Calculations on a (001)-oriented SrTiO$_3$/SrZrO$_3$ perovskite superlattice (2 and 2 cation planes in turn, stress-free, space group Pmc21, pseudocubic axes a ≤ b) with r2SCAN+rVV10 (remark: this method missed its lab check; the cell is polar, so this may be a frozen ferroelectric's response; omits the quantum motion that keeps real SrTiO3 non-polar) yield a soft-mode frequency along a of 262 cm-1, a soft-mode frequency along b of 262 cm-1, a soft-mode frequency along c of 115 cm-1, a soft-mode share of the ionic permittivity along a of 0.15, a soft-mode share of the ionic permittivity along b of 0.15 and a soft-mode share of the ionic permittivity along c of 0.23. Calculations on an In atom (bonded to 6 O; 2.69 Å from the defect) at interstitial H (charge +1; as a hydroxyl; nearest metals In at 2.4 Å, In at 2.7 Å, In at 2.7 Å, In at 2.8 Å and In at 2.8 Å) in amorphous In$_2$O$_3$ (a-In$_2$O$_3$) with LAK on r2SCAN geometries (remark: such values missed their lab check, which had only other elements; a learned potential made the glass) yield a quadrupole coupling C_Q of ¹¹⁵In of -172 MHz. With hybrid DFT (HSE06), we obtain for tetragonal (P42/nmc) Hf0.5Zr0.5O2 with Ba on 6.25% of the cation sites and W on 6.25% of the cation sites (stress-free, one quasi-random Hf14Zr14Ba2W2O64 cell) (remark: not checked against measurements; the tetragonal cell is distorted, and is tetragonal only on average) a shortest edge of the pseudocubic cell of 5.140 Å, a middle edge of the pseudocubic cell of 5.158 Å and a longest edge of the pseudocubic cell of 5.232 Å. Calculations on an ordered monolayer of the aminosilane C16H37NSi (O-H* + R-SiMe2(NMe2) → O-SiMe2R* + HNMe2, R = dodecyl) on hexagonal 4H-SiC(0001) with one OH per top-layer Si with BEEF-vdW on rev-vdW-DF2 geometries (remark: this kind of calculation missed its lab check; on the hexagonally stacked one of this polytype's two terraces; at one density or more, the reference surface relaxed to a lower form) yield a packing density with the lowest energy per molecule (out of 2.04, 2.44 and 3.05) of 2.04 molecules/nm². Calculations on an F atom (in F5W; bonded to W; F-W 1.89 Å) of the adsorbed product of the step WF6 → WF5* + F* on clean Ir(111) surface (coverage 0.98 per nm²) with RPBE ΔSCF on r2SCAN+rVV10 geometries (remark: its lab check passed, but had no case like this; the product may have lower forms; a charge-transfer final state, so the main line may lie higher) yield a core-level F 1s binding energy (from the Fermi level, calibrated to one measured line) of 683.24 eV. Calculations on tetragonal niobium trialuminide (NbAl$_3$) (space group I4/mmm, #139) (D022 structure, in uniaxial strain normal to (110), lateral lattice held) with DFT (r2SCAN) yield a distance between the Nb-Al neighbours that the load stretches most (at 0% tensile strain) of 2.710 Å, a distance between the Nb-Al neighbours that the load stretches most (at 1.2% tensile strain) of 2.742 Å, a distance between the Nb-Al neighbours that the load stretches most (at 3% tensile strain) of 2.791 Å, a distance between the Nb-Al neighbours that the load stretches most (at 6% tensile strain) of 2.872 Å, a distance between the Nb-Al neighbours that the load stretches most (at 9% tensile strain) of 2.954 Å and a distance between the Nb-Al neighbours that the load stretches most (at 12% tensile strain) of 3.035 Å. With DFT (r2SCAN), we obtain for a missing O atom neighboring an Y dopant on a Hf site (v$_{\mathrm{O}}$–Y$_{\mathrm{Hf}}$) in monoclinic hafnia (charge +1, on the O site with 3 Hf at 2.04 to 2.14 Å) (remark: such values missed their lab check) an initial-state O 1s binding-energy shift from the perfect crystal (one atom 2.1 Å from the defect's centre) of 0.22 eV, an initial-state O 1s binding-energy shift from the perfect crystal (one atom 2.3 Å from the defect's centre) of -0.17 eV, an initial-state O 1s binding-energy shift from the perfect crystal (one atom 2.4 Å from the defect's centre) of -0.02 eV, an initial-state O 1s binding-energy shift from the perfect crystal (one atom 2.5 Å from the defect's centre) of 0.02 eV, an initial-state O 1s binding-energy shift from the perfect crystal (one atom 2.8 Å from the defect's centre) of 0.55 eV and an initial-state O 1s binding-energy shift from the perfect crystal (one atom 3.1 Å from the defect's centre, the 3rd highest in value of 3 sorts there) of 0.02 eV. Calculations on a N dopant on an O site neighboring a Li dopant on a Zn site (N$_{\mathrm{O}}$–Li$_{\mathrm{Zn}}$) in monoclinic IGZO (InGaZnO$_4$) (space group P2/m, #10) (with its cations ordered, on the O site with 2 Ga + 2 Zn neighbours at a mean 2.03 Å, net spin 0 μB at charge 0 and 1 μB at charge -1, in a metastable form at charge 0) with hybrid DFT (HSE06) (remark: one charge is never the lowest (negative U); a lower electronic state was found; such energies were too low in their lab check) yield a vertical emission energy if radiative (electron capture at charge 0) of 1.98 eV and a vertical photoionization energy (hole release from charge 0) of 1.04 eV.